1. BiVS₄ (P6̄m2, hexagonal), +2.4% strain along [11̄00], no Poisson relaxation: PBE+D3(BJ) electronic density of states near the Fermi level (within about 0.2 eV) 0.700 states/eV per atom, spin polarization near the Fermi level -9.12 %, maximum site-projected spin moment 0.920 μB, strain energy E_s 3.273 meV atom⁻¹, σ (uniaxial, tension positive) 2.308 GPa
2. ZrNbN₂ (P6̄m2, hexagonal), (0001)-plane biaxial strain: +1%: optB88-vdW electronic density of states near the Fermi level (within about 0.2 eV) 0.426 states/eV per atom, mean carrier speed at the Fermi energy 3.990 10⁵ m/s, strain energy E_s 4.396 meV atom⁻¹, average in-plane stress (tensile positive) 5.764 GPa
3. Co₃NiSi₄ (R3, rhombohedral): r2SCAN electronic density of states near the Fermi level (within about 0.2 eV) 0.371 states/eV per atom
4. Ba₆AgIn (P6̄m2, hexagonal), P = 1 GPa: PBE+SOC electronic density of states near the Fermi level (within about 0.2 eV) 1.377 states/eV per atom
5. ThRu₂Ga₂ (I4/mmm, tetragonal): r2SCAN electronic density of states near the Fermi level (within about 0.2 eV) 0.387 states/eV per atom
6. TaW₃Mo₂ (Amm2, orthorhombic), applied [100]–[001] shear of +6.75%: PBEsol electronic density of states near the Fermi level (within about 0.2 eV) 0.451 states/eV per atom, strain energy E_s 29.01 meV atom⁻¹, τ_shear 8.678 GPa
7. AlVGeN (P6̄m2, hexagonal), P = 1.5 GPa: LDA (remark: doubtful) electronic density of states near the Fermi level (within about 0.2 eV) 0.645 states/eV per atom
8. Bi₂RuScO₆ (R3, rhombohedral), lattice fixed to that of Bi₂RuFeO₆: PBEsol electronic density of states near the Fermi level (within about 0.2 eV) 0.400 states/eV per atom, spin polarization near the Fermi level -83.00 %, maximum site-projected spin moment 0.724 μB
9. NbW₂Si₆ (Fmmm, orthorhombic), -1% axial strain in the [001] direction: PBE electronic density of states near the Fermi level (within about 0.2 eV) 0.269 states/eV per atom
10. IrCo₃ (Pm3̄m, cubic): r2SCAN electronic density of states near the Fermi level (within about 0.2 eV) 0.789 states/eV per atom, mean carrier speed at the Fermi energy 4.348 10⁵ m/s, spin polarization near the Fermi level -56.58 %, maximum site-projected spin moment 2.090 μB
11. HfMnSi₂ (Pmn2₁, orthorhombic): r2SCAN electronic density of states near the Fermi level (within about 0.2 eV) 0.616 states/eV per atom, spin polarization near the Fermi level -40.46 %, maximum site-projected spin moment 2.253 μB
12. AuCu3-type ScIn₃ (Pm3̄m, cubic), -3.6% axial strain in the [111] direction: PBE electronic density of states near the Fermi level (within about 0.2 eV) 0.482 states/eV per atom
13. Ta2NbSi6 (C222), +1.6% biaxial strain in the (100) plane, other dimensions held: PBE electronic density of states near the Fermi level (within about 0.2 eV) 0.394 states/eV per atom, strain energy E_s 10.87 meV atom⁻¹, average in-plane stress (tensile positive) 7.221 GPa
14. TaVN₂ (P4/mmm, tetragonal), lattice fixed to that of TaNbN₂: WC (remark: doubtful) electronic density of states near the Fermi level (within about 0.2 eV) 0.805 states/eV per atom
15. BaEuTi₂O₆ (P4/mmm, tetragonal): revTPSS (remark: doubtful) electronic density of states near the Fermi level (within about 0.2 eV) 0.649 states/eV per atom, spin polarization near the Fermi level 72.53 %
16. TaNb3As2P2 (Cm), +2% biaxial strain in the (001) plane: r2SCAN (remark: doubtful) electronic density of states near the Fermi level (within about 0.2 eV) 0.143 states/eV per atom
17. IrCu₂In (R3m, rhombohedral), P = 2.5 GPa: r2SCAN electronic density of states near the Fermi level (within about 0.2 eV) 0.465 states/eV per atom
18. RhCo (R-3m): PBE electronic density of states near the Fermi level (within about 0.2 eV) 1.407 states/eV per atom, mean carrier speed at the Fermi energy 3.657 10⁵ m/s, spin polarization near the Fermi level -27.44 %, maximum site-projected spin moment 1.900 μB
19. CuInSi (I4mm, tetragonal): LDA electronic density of states near the Fermi level (within about 0.2 eV) 0.414 states/eV per atom
20. TaN (P6₃/mmc, hexagonal), under biaxial strain of -4.5% in the (0001) plane, other dimensions fixed: AM05 electronic density of states near the Fermi level (within about 0.2 eV) 0.184 states/eV per atom, mean carrier speed at the Fermi energy 6.091 10⁵ m/s, strain energy E_s 127.2 meV atom⁻¹, average in-plane stress (tensile positive) -47.67 GPa
21. PbSiGe₂ (P4̄m2, tetragonal), lattice fixed to that of SnSiGe₂: r2SCAN electronic density of states near the Fermi level (within about 0.2 eV) 0.042 states/eV per atom, G_H 37.33 GPa, VRH Young's modulus 95.61 GPa, C11 131.9 GPa, C12 32.04 GPa, C13 54.51 GPa
22. Si2CGe (Pmm2), +2.25% shear strain between [100] and [001]: PBEsol electronic density of states near the Fermi level (within about 0.2 eV) 0.142 states/eV per atom, mean carrier speed at the Fermi energy 5.263 10⁵ m/s, strain energy E_s 2.123 meV atom⁻¹, τ_shear 1.920 GPa
23. PtPdGe (P6̄2m, hexagonal): PBE electronic density of states near the Fermi level (within about 0.2 eV) 0.243 states/eV per atom
24. NiCu (P6̄m2, hexagonal): BLYP (remark: doubtful) electronic density of states near the Fermi level (within about 0.2 eV) 0.828 states/eV per atom, spin polarization near the Fermi level -20.54 %, maximum site-projected spin moment 0.157 μB
25. B2 AlIr (Pm3̄m, cubic): r2SCAN (remark: doubtful) electronic density of states near the Fermi level (within about 0.2 eV) 0.216 states/eV per atom, mean carrier speed at the Fermi energy 3.783 10⁵ m/s
26. SrSnBi2 (I4/mmm), +1.6% uniaxial strain along [110]: r2SCAN electronic density of states near the Fermi level (within about 0.2 eV) 0.550 states/eV per atom, strain energy E_s 1.360 meV atom⁻¹, σ (uniaxial, tension positive) 0.639 GPa
27. PtNiSi₂ (Pmn2₁, orthorhombic), (100)-plane biaxial strain: +1.6%: PBE electronic density of states near the Fermi level (within about 0.2 eV) 0.320 states/eV per atom, strain energy E_s 4.294 meV atom⁻¹, average in-plane stress (tensile positive) 2.707 GPa
28. Ag₂NiSn (Pmn2₁, orthorhombic), (010)-plane biaxial strain: -1.6%: PBE electronic density of states near the Fermi level (within about 0.2 eV) 0.473 states/eV per atom
29. VSi₄C₄Sn (P3m1, trigonal): PBEsol electronic density of states near the Fermi level (within about 0.2 eV) 0.345 states/eV per atom, spin polarization near the Fermi level 1.11 %, maximum site-projected spin moment 1.616 μB
30. Nb (Fm-3m): PBE electronic density of states near the Fermi level (within about 0.2 eV) 1.532 states/eV per atom, mean carrier speed at the Fermi energy 4.889 10⁵ m/s
31. MoV₄N₅ (R3̄m, rhombohedral), P = 8 GPa: PBE electronic density of states near the Fermi level (within about 0.2 eV) 0.786 states/eV per atom
32. TaWN₂ (P3m1, trigonal): PBE electronic density of states near the Fermi level (within about 0.2 eV) 0.772 states/eV per atom, mean carrier speed at the Fermi energy 2.732 10⁵ m/s